Simulation summary

compound	system	method	remark	Bader charge of the Na atom (defect charge +4) [e]	Bader charge of the Na atom (defect charge +1) [e]
B-Nb$_2$O$_5$	Na atom occupying a Nb lattice site	r2SCAN meta-GGA	this charge state isn't settled	0.90	0.88